1. thermal ALD of Ru on Ru(10-15) from Ru(Me-amd)2(CO)2, then Si2H6, doses: 10 Pa for 2 s then 100 Pa for 10 s, with 5 s purges, Me-amd: N,N'-dimethylacetamidinate: a mean-field microkinetic model on RPBE//rev-vdW-DF2 (worse than guessing on published processes) (remark: this model missed its lab check; every site acts as a step edge in the model; the precursor already loosens a ligand as it lands; the model has no sink for the precursor's carbon, so any that stays limits growth; saturation is unsure, as dense layers rebuild the surface; unlimited, CVD-like growth from an endless supply of gas, with solid Ru2Si3 favoured; not yet steady) net Ru growth per cycle (200 °C) 2.6 atoms/nm², net Ru growth per cycle (400 °C) 0.28 atoms/nm²